Computed values

[r2SCAN] Sr2Ir (Fm-3m, No. 225), (110) face, 10.1 Å slab: surface energy per unit area = 0.70 J m⁻²
[HSE12s] RhZnSn (F-43m, No. 216): DOS near E_F (about ±0.4 eV) = 0.378 states/eV per atom
[GAM] Ca2MgPd4Sb3 (P-4m2, No. 115): DOS near E_F (about ±0.4 eV) = 0.482 states/eV per atom
[MACE-MPA-0 (machine-learned potential)] Mg2CdZnO4 (P3m1): single-crystal elastic constant C44 = 27.77 GPa, isotropic Poisson ratio (VRH) = 0.362, longitudinal wave speed c_L in a polycrystal = 5.754 km/s, aggregate shear-wave velocity V_S = 2.678 km/s, θ_D from elastic constants = 378.5 K